Computed values

Task: estimate the transition-state theory on RPBE with rev-vdW-DF2's prefactor result for a single Y adatom on bare θ-TaN(0001), ending in Ta (remark: the same calculation in r2SCAN+rVV10 missed its lab check on barriers; only a scale, as the barrier is under 3 kT).
Answer: single-path hopping rate in the most favourable direction at 250 °C 1.6e+11 s⁻¹ and single-path hopping rate in the most favourable direction at 400 °C 2.7e+11 s⁻¹

Q: What does r²SCAN ΔSCF give for an In atom (neighbours O at 2.02, 2.08, 2.13, 2.14 and 2.27 Å; nearest metal Zn at 3.02 Å; 1.92 Å from the defect) at an O vacancy (charge +2; the missing O was bonded to 3 In; nearest metals In at 1.9 Å, In at 2.1 Å, In at 3.0 Å, In at 3.6 Å and In at 3.7 Å) in In-Zn-O in the amorphous phase (In:Zn at. ratio 5:1) (remark: not checked against measurements; a learned potential made the glass; includes a lasting rearrangement of the glass; without the cell's charged background, about 0.2 eV higher per unit of positive charge)?
A: The XPS chemical shift ΔE$_b$ of the In 3d level relative to its mean in the defect-free film is -0.13 eV.

Task: estimate the r²SCAN+rVV10 result for an unsupported (100) nanosheet comprising 6 cationic layers of orthorhombic Pca21-ZrO$_2$ (polar axis c, 1×2 cell, bare, doped with 1 Ta for Zr and 1 N for O per 51 Å² cell, dopants in the middle layers) (remark: not checked against measurements; the doped film is only metastable).
Answer: shortest Ta–N distance 1.95 Å and bond-vector change averaged over bonds far from the dopants 0.03 Å

Task: estimate the DFT-r2SCAN result for the Cu-Cu pair (Cu on Ru's site) in RuAl (Pm-3m) (CsCl type structure, 108-site supercell, 5.19 Å apart, on lattice sites 5.17 Å apart, sharing 1 host neighbour).
Answer: change in relaxation volume upon pair formation -0.2 Å³, maximum displacement d$_{max}$ of the host atoms 0.06 Å, Bader charge on Cu -0.75 e, shortest Cu-Al interatomic distance 2.60 Å and offset Δr(Cu) from the lattice site 0.01 Å

Task: estimate the DFT-HSE06 result for Ir$_\text{Zr}$ in monoclinic zirconium dioxide (P2$_1$/c, #14) (net spin 2 μB at charge +1 and 1 μB at charge 0) (remark: the spin is unsure; the host also self-traps holes; such energies were too low in their lab check).
Answer: vertical transition energy for radiative hole capture, initial charge state 0 0.92 eV and vertical valence-band-to-defect transition energy, initial charge +1 2.61 eV

Q: What does r²SCAN+rVV10 give for the reaction Zr-O-H* + InMe3 → Zr-O-InMe2* + CH4 (next cycle's ligand exchange; following O-H* + ZrCl4 → O-ZrCl3* + HCl and then O-ZrCl3* + H2O → O-ZrCl2(OH)* + HCl and then O-ZrCl2(OH)* + H2O → O-ZrCl(OH)2* + HCl and then O-ZrCl(OH)2* + H2O → O-Zr(OH)3* + HCl; the grafted Zr is bonded to one O and one OH of the surface) on α-cristobalite SiO$_2$(101) surface with 4.9 single silanol groups/nm² (1.63 nm² cell) (remark: not checked against measurements)?
A: The reactant E$_{ad}$ (negative for exothermic adsorption) is -0.94 eV.

Task: estimate the HSE06-D3(BJ)//r²SCAN+rVV10 result for the etch step (*Si)2(*SiCl)SiCl + Cl(g) → (*Si)2SiCl2 + *SiCl• (Cl• breaking the Si-Si dimer bond; biaxially strained by +2%) on Si(100)-(2×1):Cl with one Cl on each dimer atom (1.23 nm² cell) (remark: not checked against measurements; without the halogen atom's spin-orbit coupling).
Answer: binding energy of the reactant on the surface before reaction (negative if bound) -0.23 eV and reaction energy relative to the separated reactants -1.79 eV

Task: estimate the DD-r²SCAN result for a N$_\text{C}$-Sn$_\text{C}$ pair in cubic C (carbon) (Fd-3m, #227) (in its lowest form at each charge).
Answer: lowest eigenvalue of the elastic dipole tensor in charge state +1, with the Fermi level at the VBM (positive for lattice expansion) 44.5 eV, P$_2$ (principal elastic dipole components ordered P$_1$ ≤ P$_2$ ≤ P$_3$, positive = expansive), q = +1, E$_F$ = E$_{VBM}$ 49.0 eV and maximum eigenvalue of the elastic dipole tensor P$_{ij}$ for q = +1 and E$_F$ = E$_{VBM}$ (positive = expansive) 49.0 eV